Calculated properties

## clean RuAl(110), surface Ru atom (bonded to 6 Al and 4 Ru, and to Ga of the adsorbate; level with the adsorbate-free surface's top heavy atom; one of 2 alike) beside reacted GaEt3 (split into C2H5Ga (on Al and Ru) and 2 × C2H5 (on Ru)), adsorption density 1.00 nm⁻²
r²SCAN ΔSCF on r²SCAN+rVV10 geometries results
remark: its lab check passed, but had no case like this; other products may be lower
core-level Ru 3d5/2 binding-energy shift (relative to the substrate's own line): 0.01 eV
initial-state part of the Ru 3d5/2 shift (relative to the substrate's own line): 0.06 eV
final-state (screening) part of the Ru 3d5/2 shift (relative to the substrate's own line): -0.05 eV